Calculated properties

## wurtzite GaN [P63mc], manganese substitutional on gallium next to an aluminum substitutional on gallium
DFT-HSE06 results
remark: shallow levels aren't counted
q_max (most positive stable charge): 2 e
lowest stable q: -1 e